Simulation summary

We ran r²SCAN+rVV10 on the reaction Sn* + DME(g) → Sn(DME)* (DME = 1,2-dimethoxyethane) at a top Sn atom (originally bonded to 6 F) on SnF4 (001) (1.65 nm² cell) (remark: not checked against measurements) and found that its energy change on ligand uptake is -1.30 eV.
We ran PBEsol on r²SCAN+rVV10 geometries on a substrate-free ZrO2 film with a thickness of 8 cation layers, cut parallel to the (011) plane of the polar Pca21 crystal (polar axis c, with 1 × (OH⁻ added on the positive face and H⁺ added on the negative face) per 38 Å² cell) (remark: not checked against measurements; the bare film is only metastable) and found that its E(products) − E(reactants) per pair of charges put on the faces when the bare slab takes up H2O is -2.476 eV.
When the reaction PH3(g) → PH2* + H* (dissociative adsorption; PH2 goes to the Al atom and H to the N atom) at two top atoms that face each other across a trough (bare Al and bare N) on clean AlN(10-10) (1.23 nm² cell) is calculated with r²SCAN+rVV10 (remark: charges from the smooth valence density), the QTAIM charge on the reacting Al atom at the transition state is 2.36 e, the QTAIM charge on the reacting N atom at the transition state is -2.24 e, the QTAIM charge on the reacting P atom at the transition state is 0.73 e and the QTAIM charge on the reacting H atom at the transition state is 0.06 e.
When the reaction Al(CH3)3* → Al(CH3)2* + CH3* on Al-terminated γ-TiAl(110) precovered with 8.8 Cl per nm² (1.37 nm² cell) is calculated with RPBE//rev-vdW-DF2 (remark: the layer has a lower arrangement that the search missed; the surface itself rearranges; counts from the reactant's rearranged layer; the search may have missed a lower arrangement of the layer; may include a further rebuilding of the surface; the layer is metastable; any barrier to entering the layer is left out), the E_TS − E(gas-phase reactant) is 0.78 eV.
When Mg-doped 3C-SiC (F-43m, 7.6×10²⁰ cm⁻³, 1.56% of C sites substituted) (periodic array of neutral dopants, at the undoped r2SCAN lattice, site symmetry 3m, no spin-orbit coupling) is calculated with LAK on r²SCAN geometries (remark: not checked against measurements; another form is close in energy, and other methods may prefer it; other states lie between the host-like edges), the calculated doping-induced band gap change between the host-like band edges is 0.053 eV.
When an O atom (bonded to 1 In and 2 Ga; 2.46 Å from the defect) at an O vacancy (charge 0; the missing O was bonded to 2 Ga and 1 Zn; nearest metals Zn at 1.6 Å, Ga at 1.7 Å, Ga at 2.3 Å, Ga at 2.8 Å and Zn at 3.7 Å) in amorphous InGaZnO_x (In/Ga/Zn molar ratio 1/2/1) is calculated with r2SCAN (remark: such values missed their lab check; a learned potential made the glass), the ¹⁷O quadrupolar coupling constant C_Q is 5.16 MHz and the η (EFG) is 0.41.
We ran PBE0-D3(BJ)//ωB97X-D3(BJ) on the metathesis reaction GaH(CH3)2 + SiH4 → GaH2(CH3) + SiH3CH3 in the gas phase (remark: not checked against measurements) and found that its ΔH‡(298 K) relative to separated reactants on the singlet surface is 99.6 kJ mol⁻¹.
When a Ga atom (bonded to 5 O; 3.44 Å from the defect) at interstitial H (charge +1; as a hydroxyl; nearest metals Ga at 2.5 Å, Ga at 2.6 Å, Ga at 3.1 Å, Ga at 3.4 Å and Ga at 3.5 Å) in a-GaZnO (Ga:Zn = 5:1) is calculated with r2SCAN (remark: such values missed their lab check; a learned potential made the glass), the ⁷¹Ga quadrupolar coupling constant C_Q is 6.9 MHz and the η (EFG) is 0.27.
When the etch step (*Ge)GeBr3 + Br(g) → *Ge• + GeBr4(g) (Br• breaking the last Ge-Ge back bond; once the site has reacted with 2 HBr) on H-terminated Ge(100)-(2×1), one H per dimer atom (1.28 nm² cell) is calculated with rev-vdW-DF2//r²SCAN+rVV10 (remark: r2SCAN+rVV10 missed its lab check on barriers; a barrierless path may exist; its electronic state is in doubt; semilocal DFT tends to lower or remove radicals' barriers), the barrier height measured from the initial state of the reaction path is 0.31 eV and the energy barrier of the back reaction from the adsorbed products is 0.74 eV.
We ran r²SCAN+rVV10//rev-vdW-DF2 on the reaction Ir(chd)* → Ir(cyclo[CH2CHCHCHCHCH])* + H* on Ir(100) (chd: 1,3-cyclohexadiene) (remark: this method puts whole depositions too far uphill) and found that its energy of reaction with all species adsorbed separately is -0.53 eV.
When interstitial Cu at the coherent twin boundary on (111) in InAs [F-43m] (a rotation twin, charge +1) is calculated with r2SCAN (remark: not checked against measurements), the minimum segregation energy over sites in the planar fault, for the side of the polar fault on which the defect has the lower energy, negative if bound to the fault is -0.021 eV.
When boron at the silicon position neighboring magnesium at the silicon position in 4H-silicon carbide [P63mc] (4H polytype, charge 0, spin 3/2, on the quasi-cubic site of Si and the quasi-cubic site of Si, about C1 symmetry, nucleus: Mg with 4 C at 2.12 to 2.16 Å, part of the defect, 2.12 Å from the atom with the most spin) is calculated with DD-PBE0 on HSE06 geometries (remark: the ground state is unsure), the net spin within the atom's Voronoi cell is 0.150 electrons.